When Ca1 O6 Ta1 W1 (space group P4$_{2}$nm, No. 102) is calculated with r2SCAN+U, the V/N is 12.5 Å3/atom.
When Cu5 In1 Th1 (space group Pnma, No. 62) is calculated with r²SCAN, the V/N is 15.8 Å3/atom.
We ran r2SCAN+U on Ag3 Cl2 F6 Pu1 (space group C2/m, No. 12) and found that its V/N is 19.1 Å3/atom.
We ran r2SCAN+rVV10 on K2 Np1 Sc2 Se6 (space group C2/m, No. 12) and found that its V/N is 28.8 Å3/atom.
We ran r²SCAN on Sr3Rh2O7 (space group Ccce) and found that its V/N is 13.1 Å3/atom.
When Cu4 Pt1 Sr1 (space group P-6m2, No. 187) is calculated with r²SCAN, the V/N is 16.2 Å3/atom.
We ran r²SCAN on Co1 Fe2 Ni8 (space group C2/m, No. 12) and found that its V/N is 10.8 Å3/atom.
We ran r2SCAN+U+rVV10 on Br4 Na2 Ni1 (space group Cmmm, No. 65) and found that its V/N is 26.8 Å3/atom.